Computed values

DFT (r2SCAN) gives WRuPtNi in I-4m2 a ΔHf of -0.1 eV per atom.
DFT (PBEsol) gives MgYPd2 in P4/mmm a bulk modulus K of 100 GPa.
hybrid DFT (HSE06) predicts that SrMn2H6 in P6/mmm has a DOS within ~0.2 eV of EF of 0.110 states/eV per atom, a spin polarisation in the vicinity of the Fermi level of -65.95 %, a Hill shear modulus of 24.67 GPa, a Young's modulus E in the Hill approximation of 63.44 GPa, a maximum local spin moment of 3.457 Bohr magnetons and a polycrystalline Poisson's ratio ν (Hill average) of 0.286.
DFT (r2SCAN) predicts that AuCu2SbS4 in I-42m (ε_[001] = +2%, uniaxial) has a DOS within ~0.2 eV of EF of 0.101 states/eV per atom, an E(ε) − E(0) of 1.064 meV atom⁻¹ and a uniaxial stress (tension positive) of 0.808 GPa.
hybrid DFT (HSE06) predicts that Ru8Ga in I4/mmm has a ΔHf of 0.0 eV per atom.
DFT (r2SCAN) predicts that WMo2C3 in Amm2 has a DOS within ~0.2 eV of EF of 0.176 states/eV per atom, a ħω_p (directional average) of 3.707 eV and a direction-averaged ρλ of 20.21 10⁻¹⁶ Ω m².
DFT (PBEsol) gives InGa2As3 in Cmc2_1 (remark: without LO-TO splitting) a highest phonon wavenumber at q = 0 (without LO–TO splitting) of 261 1/cm.
DFT (LDA) predicts that cubic ZnS (sheared by +4.5% between the [110] and [001] axes) has an E(ε) − E(0) of 5.556 meV atom⁻¹ and a shear stress component of 2.143 GPa.
DFT (r2SCAN) gives MgCd2Zn2O5 in R3m a mass density of 5.672 g cm⁻³, a mean distance to the closest neighbouring atom of 2.002 Å, an a of 3.338 Å, a length of lattice vector c of 41.86 Å and an average distance from the O site to its 4 nearest neighbors of 2.066 Å.
DFT (PBEsol) gives Ca5MgTe6 in P31m a bulk modulus K of 32 GPa.
hybrid DFT (HSE06) gives MoPt2 in Immm (-3% uniaxial strain along [010]) a DOS within ~0.2 eV of EF of 0.468 states/eV per atom, an average Fermi velocity of 6.378 10⁵ m/s, an E(ε) − E(0) of 12.55 meV atom⁻¹ and a uniaxial stress (tension positive) of -8.863 GPa.
BLYP predicts that HfTaV2Ge2 in P4mm has a DOS within ~0.4 eV of EF of 0.485 states/eV per atom.
hybrid DFT (HSE06) predicts that KNaMg2Ge4O10F2 in C2/m has an atomic volume of 14 Å³/atom.
DFT (PBEsol) predicts that FeAl in Imma (ε_biax = +3% in the (001) plane) has a min. optical phonon freq. at Γ (imag. as negative) of 156.2 1/cm.
PET-OMat-S (machine-learned potential) gives YTiMoIr2 in I-4m2 a bulk modulus K of 158 GPa.
r2SCAN+SOC gives W4Rh in I4/m an atomic volume of 16 Å³/atom.